First-principles data

Task: estimate the LDA result for cobalt(II) telluride (CoTe) (space group P63/mmc) (pressurized to 2 GPa).
Answer: density of states within about 0.2 eV of the Fermi level 0.762 states/eV per atom and mean Fermi velocity 3.631 10⁵ m/s

Task: estimate the LDA result for ordered PbHf0.5Ti0.5O3 (space group P4mm).
Answer: lowest optical phonon at the zone centre (negative if imaginary) -50.30 cm⁻¹, mean electronic relative permittivity 6.841 and long-wavelength refractive index (mean over directions) 2.615

Task: estimate the GW (G0W0 from PBE) result for wurtzite SnC (space group P63mc) (+1.5% biaxial strain in the (0001) plane).
Answer: theoretical smallest direct gap 1.107 eV

Task: estimate the LDA result for ordered Na0.5Li0.5MgF3 (space group Amm2) (pressurized to 10 GPa).
Answer: mean electron effective mass 0.58 m_e

Task: estimate the LDA (VWN) result for AuBiH4 (space group Cmmm) (pressurized to 4.5 GPa).
Answer: theoretical band gap 0.0 eV

Q: What does GGA-PBEsol give for a 2D slab of Ge2WCrTe6 (biaxial in-plane strain ε = +2.4%) (remark: doubtful)?
A: The density of states within about 0.2 eV of the Fermi level is 0.449 states/eV per atom, the spin polarisation near the Fermi level is 31.53 % and the energy relative to the unstrained cell is -9.864 meV/atom.

Task: estimate the LDA result for MnV2O4 (space group Fd-3m).
Answer: net magnetic moment 0.2 μB/atom
Experimentally, it has a saturation moment per atom of 0.3 μB (spinel, 4.2 K).

Task: estimate the rev-vdW-DF2 result for Cd2GaTaBi4 (space group Pmm2) (remark: doubtful: the pseudopotential, basis or grid may have caused an error).
Answer: lowest optical phonon at the zone centre (negative if imaginary) -87.45 cm⁻¹

Task: estimate the GW (G0W0 from LDA) result for rock-salt rubidium bromide.
Answer: theoretical band gap 6.7 eV
Experimentally, RbBr (Fm-3m) has a band gap of 7.7 eV (single crystal).

Task: estimate the GGA-PBE result for BaMnSb2 (space group I4/mmm) (ε_biax = +2.4% in the (001) plane, all other strains zero) (remark: not the ground state).
Answer: net magnetic moment 1.1 μB/atom

Q: What does MACE-MPA-0 (machine-learned potential) give for La2NiSiO6 (space group P4/mmm) (remark: not the ground state; without LO-TO splitting)?
A: The highest zone-center phonon frequency is 807 cm-1.

Task: estimate the PET-OMat-S+D3(BJ) (machine-learned potential) result for LuCuBiI (space group P3m1).
Answer: lowest optical phonon at the zone centre (negative if imaginary) 29.78 cm⁻¹

Task: estimate the LDA result for a sheet of HfSnS4 (+3% uniaxial strain along a shortest lattice vector).
Answer: energy relative to the unstrained cell 7.446 meV/atom and uniaxial stress, positive in tension 2.125 N/m

Q: What does GW (G0W0 from PBE) give for HfO2 (space group P42/nmc) (-1% uniaxial strain along [001])?
A: The theoretical band gap is 6.0 eV.
Experimentally, unstrained HfO2 (amorphous) has a band gap of 5.7 eV (electron energy loss spectroscopy).

Task: estimate the PBE0@PBE result for ordered Sn0.25Ge0.75O2 (space group C2).
Answer: theoretical smallest direct gap 5.353 eV

Task: estimate the AIREBO (force field) result for diamond (carbon) ((001) in-plane biaxial strain of -1.5%).
Answer: lowest optical phonon at the zone centre (negative if imaginary) 1603 cm⁻¹